Simulation summary

sapphire (alumina), $\mathrm{Ge_{Al}}$-$\mathrm{Vac_{Al}}$ pair, charge -1, spin 1/2, about C1 symmetry, nucleus: O with 3 Al at 1.87 to 1.99 Å, with the most spin by r²SCAN on HSE06 geometries (remark: in a test radical the isotropic part was over 25% off the all-electron value) => isotropic ¹⁷O hyperfine coupling a -92.5 MHz, axial ¹⁷O hyperfine coupling b (A∥ = a + 2b) -110 MHz
dissociative electron attachment to gas-phase Co(O)H$_2$ yielding H⁻ and Co(O)H by B2GP-PLYP-D3(BJ)//ωB97X-D3(BJ) (remark: not checked against measurements; the double hybrid and the other functionals disagree; spin-contaminated; a species has a lower, rearranged form; the neutral has a lower form) => thermochemical threshold energy at 0 K -0.37 eV
the gas-phase reaction Ta(OH)3 → Ta(OH)2 + OH by PBE0-D3(BJ) => Ta-O distance to the leaving ligand in the reactant 1.855 Å, total Wiberg-Mayer bond order to the leaving ligand 1.11, relaxed force constant of the bond that breaks 418 N/m, Bader charge on the leaving ligand in the reactant -0.64 e, electronic dissociation energy to unrelaxed fragments 566 kJ/mol
Th-doped Ir Σ5 (310)[001] symmetric tilt grain boundary (fcc), one solute atom per 0.94 nm² by RPBE (remark: only its sign in r2SCAN was checked against measurements) => Rice-Wang change in the work of separation per solute atom (negative if embrittling) (solute at its most stable site on either fracture surface) -1.06 eV
a-InGaZnO$_4$ model prepared by cooling at 3 K/ps, In atom (bonded to 6 O; 3.96 Å from the defect) at an O vacancy (charge +2; the missing O was bonded to 2 Ga and 2 Zn; nearest metals Ga at 2.1 Å, Zn at 2.2 Å, Zn at 2.3 Å, Ga at 2.3 Å and In at 3.4 Å) by r2SCAN meta-GGA (remark: not checked against measurements; a learned potential made the glass; without the cell's charged background, about 0.2 eV higher per unit of positive charge; with the core hole its sign may differ) => initial-state In 1s binding-energy shift (relative to its element's mean in the defect-free film) 0.09 eV, initial-state In 1s binding-energy shift (relative to the same atom without the defect) 0.48 eV
gaseous RhI2, name: rhodium diiodide by B2GP-PLYP-D3(BJ)//ωB97X-D3(BJ) (remark: a ground state's spin is unsure) => electronic energy of the doublet relative to the quartet -0.07 eV
the gas-phase dissociative electron attachment e⁻ + AlBr3(PMe3) → AlBr2(PMe3) + Br⁻ by r²SCAN-D4//ωB97X-D3(BJ) (remark: not checked against measurements) => thermochemical threshold energy at 0 K 1.12 eV
free-standing (111) slab of polar orthorhombic (Pca21) Hf$_{0.5}$Zr$_{0.5}$O$_2$ with 5 cation layers, polar axis c, Hf and Zr in alternate planes, with 1 × (O²⁻ added on the positive face and O²⁻ taken off on the negative face) per 45 Å² cell by r²SCAN+rVV10 (remark: the same calculation in HSE06 missed its lab check; it may have no barrier to the lower form; only metastable; the k-mesh can miss a band edge) => ionisation energy (from the bulk band edge, polarization's positive face) 8.59 eV, ionisation energy (from the bulk band edge, polarization's negative face) 5.64 eV
CaPd2Al3 (P6/mmm), r2SCAN structure by DFT (PBEsol) => ballistic conductance per area (across the (0001) plane) 0.496 ×10¹⁵ S/m², ballistic conductance per area (across the (10-10) plane) 0.368 ×10¹⁵ S/m², ballistic conductance per area (across the (11-20) plane) 0.362 ×10¹⁵ S/m², ballistic conductance per area (across the (10-11) plane) 0.501 ×10¹⁵ S/m²
aqueous cleavage of the Si-C bond of SiF-CH2 at a corner of the cage Si4(CH2)6, whose other corners bear H (a cluster model of SiC) by acid hydrolysis with H3O⁺, 3 further explicit waters, etchant at 1 mol/L, an alternative to the lowest path found, direct path with no adduct by r²SCAN-D4/SMD//B3LYP-D4 (remark: this method missed its lab check; rough, as a constrained structure stands in for a saddle; probably too high, as the hydronium must stay beside the bond) => Gibbs energy barrier at 25 °C (largest rise from the reactants or any minimum reached first) 189.9 kJ/mol
excess Ru atom in non-crystalline Zr$_2$Al$_2$O$_7$, Fermi level at mid-gap by PBEsol on r²SCAN geometries (remark: not checked against measurements; a learned potential made the glass) => most stable charge state 2 e
amorphous multicomponent oxide with In, Ga and Zn cations in a mole ratio of 4:2:3, In atom (bonded to 6 O; 3.45 Å from the defect) at interstitial H (charge -1; as H on metal; nearest metals In at 1.8 Å, In at 2.1 Å, Zn at 2.5 Å, Ga at 2.5 Å and Zn at 3.2 Å) by LAK on r²SCAN geometries (remark: such values missed their lab check, which had only other elements; a learned potential made the glass; usually not the lowest form at this charge; the sign means little, as η is near 1) => quadrupole coupling C_Q of ¹¹⁵In -192 MHz
amorphous Ga-Zn oxide (Ga:Zn = 1:5), Ga atom (bonded to 4 O; 3.55 Å from the defect) at interstitial H (charge -1; as H on metal; nearest metals Zn at 1.6 Å, Zn at 1.8 Å, Zn at 1.9 Å, Zn at 3.3 Å and Zn at 3.4 Å) by r2SCAN meta-GGA (remark: such values missed their lab check; a learned potential made the glass; usually not the lowest form at this charge) => quadrupole coupling C_Q of ⁷¹Ga -22.5 MHz, field-gradient asymmetry η 0.44
hydroxyl-covered monoclinic HfO$_2$($\bar{1}$11) with OH densities of 2.3 nm⁻² (terminal) and 2.3 nm⁻² (bridging), Cl atom (in Cl2Hf; bonded to Hf, and to Hf of the surface) of the adsorbed product of the step O-H* + O-HfCl3* → (O)2HfCl2* + HCl (earlier: HfCl4 binds at O-H and loses Cl as HCl), coverage 0.76 per nm² by PBEsol ΔSCF on r²SCAN+rVV10 geometries (remark: not checked against measurements; the product may have lower forms) => core-level Cl 2p3/2 binding-energy shift (relative to Cl bonded to Hf in gaseous HfCl4) -1.54 eV
wurtzite GaN co-doped with Sr (4.17% of cation sites) and Si (4.17% of cation sites), stress-free, one quasi-random Ga44Sr2Si2N48 cell by r²SCAN+rVV10 (remark: this method missed its lab check) => optical permittivity perpendicular to c 5.44, optical permittivity along c 5.59
reaction Mo(CH2CHCH2)Cp(CO)2* → Mo(cyclo[CCHCHCHCH])(CH2CHCH2)(CO)2* + H* on Mo(110) precovered with 1.7 (Cp) per nm², 1.75 nm² cell by harmonic transition-state theory on rev-vdW-DF2 (remark: this method missed its lab check on clean surfaces' barriers; an adsorbed state may be short-lived; may be too fast, as any rise to the separated fragments isn't counted) => log10 of the forward rate constant in s⁻¹ (200 °C) 2.0, log10 of the forward rate constant in s⁻¹ (300 °C) 3.9, log10 of the forward rate constant in s⁻¹ (400 °C) 5.2
gas-phase reaction Cu4Cl4 → 4 CuCl by PBE0-D3(BJ) (remark: not checked against measurements) => dissociation enthalpy at 298 K 752.3 kJ/mol, reaction entropy at 298 K and 1 bar 455 J/(mol K)
gas-phase dissociative ionization e⁻ + CoCp2 → CoCp⁺ + Cp + 2 e⁻ by B2GP-PLYP-D3(BJ)//ωB97X-D3(BJ) (remark: not checked against measurements; a ground state's spin is unsure) => thermochemical threshold energy at 0 K 10.72 eV
low quartz (silica), $\mathrm{Fe_{Si}}$ defect, charge -2, spin 2, about C2 symmetry, nucleus: O with 2 Si at 1.60 to 1.61 Å, 3.54 Å from the atom with the most spin, mean of 2 alike by r²SCAN on HSE06 geometries (remark: in a test radical the isotropic part was over 25% off the all-electron value) => isotropic ¹⁷O hyperfine coupling a -0.04 MHz, axial ¹⁷O hyperfine coupling b (A∥ = a + 2b) -0.24 MHz
Si(OH)F$_2$–CH$_3$ + HF$_2$⁻(aq) (Si–C cleavage, low-k SiCOH cluster model), 3 further explicit waters, etchant at 1 mol/L, associative path by LC-ωPBE-D3(BJ)/SMD//B3LYP-D4 (remark: this method missed its lab check; B3LYP-D4 and ωB97M-V disagree, so the saddle may be misplaced) => Gibbs energy barrier at 25 °C (largest rise from the reactants or any minimum reached first) 132.7 kJ/mol, log10 of the Eyring rate per bond in s⁻¹ (25 °C, 1 mol/L of etchant) -10.5
3R-molybdenum disulfide, $\mathrm{Mg_{Mo}}$ defect by r²SCAN+rVV10 with HSE06 band edges => highest stable charge 0.00 e
extra Li atom in porous organosilicate glass (SiCOH) with two methyl groups to three Si, charge +1, Fermi level at mid-gap, mean over cells' lowest sites by r²SCAN+rVV10 on r²SCAN geometries (remark: not checked against measurements; the glass is a bond-switching model) => solution energy (against bulk Li) -1.38 eV, solution energy (against a free Li atom) -3.00 eV
gas-phase ion-pair formation e⁻ + iPr-fmd → (CH3)2CHNCHN⁻ + iPr⁺ + e⁻, parent molecule: the neutral radical of the N,N'-diisopropylformamidinato ligand by r²SCAN-D4//ωB97X-D3(BJ) (remark: not checked against measurements) => thermochemical threshold energy at 0 K 8.52 eV
diamond (carbon), $\mathrm{Si_{C}}$ defect, in its lowest form at each charge by r2SCAN meta-GGA => relaxation volume (charge 0) 9.0 Å³, slope of the formation energy with tensile biaxial strain in the (001) plane (charge 0) -454 meV/%, slope of the formation energy with tensile strain under uniaxial stress along [110] (charge 0) -224 meV/%
layered hexagonal (held flat) GaN with Hf on 18.8% of the cation sites and compensating vacancies on 6.25% of the cation sites, stress-free, one quasi-random Ga36Hf9N48 cell by DFT-LDA (remark: not checked against measurements) => energy relative to the wurtzite phase 222.1 meV per formula unit
IrAl (#221), free-standing (110) slab, 1.06 nm thick,, 5 atomic layers, with 7.9 F atoms/nm² adsorbed in an ordered layer on the top face by PBEsol on rescaled r²SCAN geometries (remark: not checked against measurements) => adsorption energy per F atom (against ½ F2, negative if bound, without zero-point energy) -3.38 eV
monoclinic HfO2(001) on amorphous SiO2, O atom (bonded to 2 Hf at 1.89 to 2.03 Å with an angle of 113°; 4.5 Å from the defect's centre; 0.3 Å into the monoclinic HfO2 from the interface) at an O vacancy with added 2 H (charge 0; 0.3 Å into the amorphous SiO2 from the interface) in a stack by PBEsol ΔSCF on HSE06 geometries (remark: atoms' shifts narrowly missed their lab check; one small model of the interface; atoms move off their sites) => core-level O 1s binding-energy shift (relative to the mean line inside the monoclinic HfO2 without the defect) -0.60 eV, initial-state part of the O 1s shift (relative to the mean line inside the monoclinic HfO2 without the defect) -0.63 eV, final-state (screening) part of the O 1s shift (relative to the mean line inside the monoclinic HfO2 without the defect) 0.03 eV
amorphous In-Zn oxide (In:Zn = 5:1), O atom (bonded to 3 In and 1 Zn; 3.27 Å from the defect) at an O vacancy holding one H (charge +1; as H on metal; the missing O was bonded to 4 In and 1 Zn; nearest metals Zn at 1.9 Å, In at 2.4 Å, In at 2.6 Å, In at 2.8 Å and In at 2.8 Å) by LAK on r²SCAN geometries (remark: such values missed their lab check; a learned potential made the glass) => quadrupole coupling C_Q of ¹⁷O -1.55 MHz
tetragonal P42/nmc ZrO$_2$, clamped to the polar phase's (111) plane at -1% biaxial strain, in its own lowest orientation by HSE06 on r²SCAN+rVV10 geometries (remark: not checked against measurements) => theoretical band gap 5.69 eV
CHC on Ni(111) by optB88-vdW//rev-vdW-DF2 (remark: the same calculation in rev-vdW-DF2 missed its lab check) => formation energy (against CH4(g) and H2(g)) 2.61 eV
gaseous RhC22H38N4 in the saturated vapor over solid Rh2(C11H19N2)4 (C11H19N2 has SMILES CC(C)(C)c1cc(C(C)(C)C)[n-]n1), molecular crystal, space group C2/c, 2 formula units per primitive cell by r²SCAN-D4//rev-vdW-DF2 (remark: the same calculation in rev-vdW-DF2 missed its lab check on differences between like compounds; melting and decomposition are ignored; this method overstates metal-organics' vapor pressures, on average over tenfold) => mole fraction (at the temperature where the vapor pressure is 1 Torr) 1.2e-13
HfF$_4$ (100), ligand transfer F* + B(CH3)3 → CH3* + BF(CH3)2, which hands CH3 to a top Hf atom (originally bonded to 6 F), 1.52 nm² cell by r²SCAN+rVV10 (remark: this method missed its lab check on barriers) => activation barrier (from the adsorbed state) 0.43 eV, transition-state energy (relative to the separated reactants) 0.01 eV, reverse barrier (from the adsorbed products) 0.19 eV, overall barrier (largest rise from any state to a later one, desorption included) 1.12 eV